Calculated properties

Crystal & Space group & Method & Remark & E$_{mix}$ (ref. In$_2$AlAsSb$_2$ and Ga$_2$AlAsSb$_2$, both F222) [meV/atom] \\
\hline
InGaAlAsSb$_2$ & C222, no. 21 & r2SCAN meta-GGA & doubtful: the cell and its end members may not have kept one structure & 10.14 \\